Computed values

Within r2SCAN, orthorhombic AgNb$_{4}$O$_{9}$(AsO$_{4}$) (space group #63) is found to have a mean Bader atomic volume of silver of 23.2 Å³, a mean Bader atomic volume of niobium of 9.3 Å³, a mean Bader atomic volume of arsenic of 7.7 Å³ and a mean Bader atomic volume of oxygen of 15.2 Å³.
Pd2IrSe2 (space group Ibam) was studied in r2SCAN, where its mean Bader atomic volume of palladium equals 16.7 Å³, its mean Bader atomic volume of iridium equals 16.6 Å³ and its mean Bader atomic volume of selenium equals 18.1 Å³.
Within r2SCAN, orthorhombic Zr$_{6}$C$_{4}$Sb (space group #63) is found to have a mean Bader atomic volume of zirconium of 13.7 Å³, a mean Bader atomic volume of carbon of 15.4 Å³ and a mean Bader atomic volume of antimony of 29.9 Å³.
Within r2SCAN, monoclinic Ag$_{7}$TaS$_{6}$ (space group #8) is found to have a mean Bader atomic volume of silver of 19.7 Å³, a mean Bader atomic volume of tantalum of 13.7 Å³ and a mean Bader atomic volume of sulfur of 24.5 Å³.
Na-ordered P2-Co2NaO4 was studied in r²SCAN+U, where its mean Bader atomic volume of sodium equals 8.9 Å³, its mean Bader atomic volume of cobalt equals 6.9 Å³ and its mean Bader atomic volume of oxygen equals 13.1 Å³.
tetragonal Ca$_{5}$Zn$_{4}$Ge (space group #123) was studied in r2SCAN, where its mean Bader atomic volume of calcium equals 15.2 Å³, its mean Bader atomic volume of zinc equals 32.9 Å³ and its mean Bader atomic volume of germanium equals 34.9 Å³.
rhombohedral BaIn$_{3}$Bi$_{3}$ (space group #148) was studied in r²SCAN+rVV10, where its mean Bader atomic volume of barium equals 29.5 Å³, its mean Bader atomic volume of indium equals 30.1 Å³ and its mean Bader atomic volume of bismuth equals 43.5 Å³.
phosphammite ((NH$_{4}$)$_{2}$HPO$_{4}$) was studied in r²SCAN+rVV10, where its mean Bader atomic volume of nitrogen equals 16.5 Å³, its mean Bader atomic volume of hydrogen equals 2.3 Å³, its mean Bader atomic volume of phosphorus equals 2.9 Å³ and its mean Bader atomic volume of oxygen equals 17.4 Å³.
Within r2SCAN, tetragonal GdRu$_{2}$Ge$_{2}$ (space group #139) is found to have a mean Bader atomic volume of gadolinium of 17.5 Å³, a mean Bader atomic volume of ruthenium of 18.9 Å³ and a mean Bader atomic volume of germanium of 16.8 Å³.
Within r2SCAN, tetragonal NdNiSb$_{2}$ (space group #129) is found to have a mean Bader atomic volume of neodymium of 20.5 Å³, a mean Bader atomic volume of nickel of 14.5 Å³ and a mean Bader atomic volume of antimony of 29.7 Å³.
Hf2Ir5Pt (space group Pbam) was studied in r2SCAN, where its mean Bader atomic volume of hafnium equals 10.9 Å³, its mean Bader atomic volume of iridium equals 16.9 Å³ and its mean Bader atomic volume of platinum equals 17.2 Å³.
Within r²SCAN+rVV10, orthorhombic Ta$_{2}$PtS$_{5}$ (space group #63) is found to have a mean Bader atomic volume of platinum of 19.3 Å³, a mean Bader atomic volume of tantalum of 11.7 Å³ and a mean Bader atomic volume of sulfur of 24.3 Å³.
Within r2SCAN, SrPd2Ag2Al (space group Cmmm) is found to have a mean Bader atomic volume of strontium of 18.3 Å³, a mean Bader atomic volume of palladium of 23.5 Å³, a mean Bader atomic volume of silver of 20.4 Å³ and a mean Bader atomic volume of aluminum of 10.6 Å³.
Within r2SCAN, BaPd6Ga4 (space group P-6m2) is found to have a mean Bader atomic volume of barium of 23.3 Å³, a mean Bader atomic volume of palladium of 18.5 Å³ and a mean Bader atomic volume of gallium of 13.7 Å³.
Within r2SCAN, Y6ZnS4 (space group Cmcm) is found to have a mean Bader atomic volume of yttrium of 17.9 Å³, a mean Bader atomic volume of zinc of 37.9 Å³ and a mean Bader atomic volume of sulfur of 26.9 Å³.
Ti10Ga3As3 (space group P-62m) was studied in r2SCAN, where its mean Bader atomic volume of titanium equals 12.2 Å³, its mean Bader atomic volume of gallium equals 21.7 Å³ and its mean Bader atomic volume of arsenic equals 23.1 Å³.
Within r2SCAN, Pd6GaAl2 (space group P42/mnm) is found to have a mean Bader atomic volume of palladium of 17.7 Å³, a mean Bader atomic volume of gallium of 10.7 Å³ and a mean Bader atomic volume of aluminum of 6.6 Å³.
Within r2SCAN, Na3LiPb2O6 (space group C2/m) is found to have a mean Bader atomic volume of sodium of 8.0 Å³, a mean Bader atomic volume of lithium of 3.4 Å³, a mean Bader atomic volume of lead of 13.9 Å³ and a mean Bader atomic volume of oxygen of 15.7 Å³.
Ba3PdP (space group P21/c) was studied in r²SCAN+rVV10, where its mean Bader atomic volume of barium equals 31.8 Å³, its mean Bader atomic volume of palladium equals 39.1 Å³ and its mean Bader atomic volume of phosphorus equals 40.1 Å³.
orthorhombic Nb$_{6}$MoIr (space group #38) was studied in r2SCAN, where its mean Bader atomic volume of niobium equals 15.8 Å³, its mean Bader atomic volume of molybdenum equals 18.5 Å³ and its mean Bader atomic volume of iridium equals 23.0 Å³.
Within r2SCAN, hexagonal Co$_{2}$TiSn (space group #194) is found to have a mean Bader atomic volume of cobalt of 14.0 Å³, a mean Bader atomic volume of titanium of 10.6 Å³ and a mean Bader atomic volume of tin of 19.3 Å³.
orthorhombic SrHgSnS$_{4}$ (space group #40) was studied in r²SCAN+rVV10, where its mean Bader atomic volume of strontium equals 19.4 Å³, its mean Bader atomic volume of mercury equals 23.7 Å³, its mean Bader atomic volume of tin equals 17.2 Å³ and its mean Bader atomic volume of sulfur equals 29.7 Å³.
monoclinic Na$_{2}$MgHfTe$_{4}$ (space group #10) was studied in r²SCAN+rVV10, where its mean Bader atomic volume of sodium equals 10.0 Å³, its mean Bader atomic volume of magnesium equals 6.7 Å³, its mean Bader atomic volume of hafnium equals 15.2 Å³ and its mean Bader atomic volume of tellurium equals 46.3 Å³.
Within r²SCAN+U, cubic Sr$_{2}$NiTeO$_{6}$ (space group #225) is found to have a mean Bader atomic volume of strontium of 15.9 Å³, a mean Bader atomic volume of nickel of 8.3 Å³, a mean Bader atomic volume of tellurium of 8.0 Å³ and a mean Bader atomic volume of oxygen of 12.7 Å³.